Computed values

(101) face of α-cristobalite SiO2 bearing 2.4 –OSi(CH3)3 and 2.4 –OH groups per square nanometer, band of the rock of CH3 bonded to Si (mixed with the bend of OH bonded to Si; antisymmetric Si-C stretch of CH3 bonded to Si; the highest in wavenumber of 3 such; 14 modes per cell), 1.6 nm² surface cell by rev-vdW-DF2 (remark: not checked against measurements; one of several forms of this termination) -> per-cell infrared absorption intensity for light polarized normal to the surface 280 km/mol
hydroxylated MgO(111), with 13.1 bridging OH per nm², C atom (in C2F3O2; bonded to 2 O and C) of the adsorbed product of the step OH* + CF3COOH → O2CCF3* + H2O, coverage 1.09 per nm² by r²SCAN ΔSCF on r²SCAN+rVV10 geometries (remark: not checked against measurements; the product may have lower forms) -> initial-state C 1s CLS vs. C with 2 O and one C as nearest neighbors in CF3COOH vapor -2.35 eV
Si0.5Ge0.5(100)-(2×1), with one H on each dimer atom, etch step (*Ge)2(*SiH)GeH + Br(g) → (*Ge)2(*SiH)Ge• + HBr(g) (Br• taking H), 1.22 nm² cell by r²SCAN+rVV10 (remark: its k-points omit Γ, so the gap may be too wide; one random arrangement of the alloy) -> slab HOMO energy vs. vacuum before the reaction step -5.06 eV, E_LUMO (slab, before reaction, vs. vacuum) -3.38 eV, slab HOMO energy vs. vacuum after reaction, with any gas-phase product removed -4.98 eV, slab LUMO energy vs. vacuum after reaction, with any gas-phase product removed -4.09 eV
loss of OH from SO(OH)2 to give SO(OH) in the gas phase, parent molecule: sulfurous acid by r²SCAN-D4//ωB97X-D3(BJ) (remark: not checked against measurements) -> 0 K bond dissociation energy 2.99 eV
reduced-density amorphous InGaZnO4 (ρ = 5.24 g cm⁻³), Zn atom (bonded to 4 O; 2.73 Å from the defect) at interstitial H (charge +1; as a hydroxyl; nearest metals In at 2.6 Å, Zn at 2.7 Å, Zn at 2.7 Å, Zn at 2.7 Å and Ga at 3.3 Å) by r2SCAN (remark: such values missed their lab check; a learned potential made the glass) -> C_Q (e²qQ/h) of ⁶⁷Zn 32.3 MHz, EFG tensor asymmetry 0.29
wurtzite AlN, Ca atom occupying an Al lattice site, spin-polarized, total moment 2 μB at charge state +1 and 1 μB at charge state 0 by HISS (remark: such values missed their lab check) -> reorganization energy in charge state +1, from the optimized geometry of charge state 0 0.89 eV, Huang–Rhys S of the final charge state +1 after a vertical transition at the geometry of charge state 0 15, effective phonon energy at charge +1, +1/0 configuration coordinate 51 meV, reorganization energy in charge state 0, from the optimized geometry of charge state +1 0.93 eV, Huang–Rhys S of the final charge state 0 after a vertical transition at the geometry of charge state +1 15, effective phonon energy at charge 0, +1/0 configuration coordinate 55 meV
4H-SiC in P63mc, As migration by the vacancy mechanism, path: the lowest for long-range travel within one plane, on Si's site, paired with a vacancy of Si, charge -2 by r2SCAN (remark: a rival form or path lies close; the supercell may bias an open shell's anisotropy; not checked against measurements) -> rate of change of the diffusion barrier with equibiaxial tensile strain in the (001) plane -21 meV/%, smallest signed change in migration barrier per unit tensile strain over all orientations, uniaxial stress along [100] -42 meV/%, max. dE_m/dε over orientations (uniaxial stress ∥ [100], tensile ε > 0) 56 meV/%
R-stacked bilayer of trigonal prismatic MoSe2 with the top-layer anions directly above the bottom-layer metal atoms, biaxial strain of -4%, stacking sequence read from the bottom up, capital letters denote anions by optB86b-vdW (remark: not checked against measurements) -> electrostatic potential of the top vacuum region relative to the bottom one -35.9 mV, interlayer shear mode (SM) frequency for rigid layers 16.3 cm⁻¹, rigid-layer breathing mode frequency 28.4 cm⁻¹, energy separation of the two uppermost valence bands at the K point 39 meV, ⟨φ⟩_top − ⟨φ⟩_bottom (layer averages of the electrostatic potential at the atoms) -32.9 mV
monoclinic HfO2 in P21/c, no. 14, interstitial Hf, charge +3, spin 1/2, about C1 symmetry, nucleus: O with 4 Hf at 2.04 to 2.22 Å, 2.04 Å from the atom with the most spin by PBEsol on HSE06 geometries -> ¹⁷O A_iso 0.56 MHz, ¹⁷O dipolar hyperfine coupling T (A∥ = a_iso + 2T) -4.05 MHz, Voronoi atomic spin population ρ 0.037 electrons
hexagonal Co in P63/mmc, no. 194, cleavage along a (0001) plane decorated with H interstitials, hydrogen sheet concentration 38.25/nm², equivalent to 2 in each primitive planar cell, neutral supercell, split at an interlayer distance of 1.98 Å by RPBE on rescaled PBEsol geometries (remark: not checked against measurements) -> energy per unit cross-sectional area to cleave into two relaxed surfaces 0.361 J/m^2
the reaction MoH2(Cp)* → MoH(Cp)* + H* on Mo(321) by optB88-vdW//rev-vdW-DF2 (remark: this method puts whole depositions too far uphill) -> reaction energy at infinite separation of the adsorbed species -0.17 eV
RuAl in Pm-3m, in uniaxial strain normal to (100), lateral lattice held by RPBE (remark: past the first instability in r2SCAN) -> true stress at 18% tensile strain 30.5 GPa, true stress at 21% tensile strain 31.8 GPa
bare TiN(100), reaction SiMe3(NEt2) → C7H18NSi* + H* (by C-H scission, on the surface's metal atoms; SiMe3(NEt2) = (diethylamino)trimethylsilane), 1.16 nm² cell by r²SCAN+rVV10 -> Bader charge of the reacting Ti atom at the transition state 1.86 e, Bader charge of the reacting C atom at the transition state -1.08 e, Bader charge of the reacting H atom at the transition state -0.19 e
gas-phase dissociation Zn(OMe)2⁻ → Zn(OMe)⁻ + OCH3 by ωB97M-V//ωB97X-D3(BJ) (remark: not checked against measurements) -> energy change on dissociation at 0 K 2.20 eV
alpha-Al2O3 in R-3c, no. 167, F in an interstitial position by r²SCAN with HSE06 band edges (remark: a lower state may be missing; the host's gap may be too narrow; the carriers probably lie mostly on the host's atoms) -> trap level E_t − E_v (2+/+) 1.13 eV, trap depth E_c − E_t (2+/+) 6.98 eV, trap level E_t − E_v (+/−) 2.61 eV, trap depth E_c − E_t (+/−) 5.50 eV
gas-phase protolysis MnCp2 + N2H4 → Mn(NH2NH)Cp + CpH by ωB97X-D3(BJ) -> second reactant's reacting H–N bond length 1.02 Å, Mayer bond order (MBO) of the reactive H–N bond in the second reactant 0.99